Formula	Space group	Method	Remark	Bulk over shear modulus	Longitudinal sound speed [km/s]	Transverse sound speed [km/s]	Mean sound speed [km/s]	Debye temperature [K]	Minimum lattice thermal conductivity [W/(m K)]
VRh₂Al₃	P4/mmm	DFT (r2SCAN)	metallic, and in good metals electrons carry most of the heat	1.83	6.58	3.70	4.12	513	1.4
BiTaO4	Pnc2	DFT (r2SCAN)	-	2.93	4.17	2.02	2.27	282	0.80
Eu(ClO₄)₃	P6₃/m	DFT (r2SCAN)	-	1.76	3.79	2.16	2.40	299	0.79
TaPd₉Al₂	P4/mmm	DFT (r2SCAN)	metallic, and in good metals electrons carry most of the heat	2.52	5.12	2.61	2.92	354	0.96
Pd₇AsP₂	I4/mmm	DFT (r2SCAN)	metallic, and in good metals electrons carry most of the heat	5.90	4.58	1.70	1.93	232	0.72
Ti2VO5	C2/c	r2SCAN+U	-	2.20	8.30	4.41	4.93	666	2.0
C₁₀H₂₄GaN₃	P1̄	r2SCAN+rVV10	-	1.67	3.73	2.15	2.39	356	1.1
MnCoIrAl	F-43m	DFT (r2SCAN)	metallic, and in good metals electrons carry most of the heat	1.85	5.49	3.08	3.43	434	1.2